DFT results

* Ir(acac)2* + O* → Ir(CH3C(O)CC(CH3)O)(acac)* + OH* on Ir(211), acac: acetylacetonate: r2SCAN+rVV10//rev-vdW-DF2 (remark: this method puts whole depositions too far uphill) ΔrE for separately adsorbed species -0.31 eV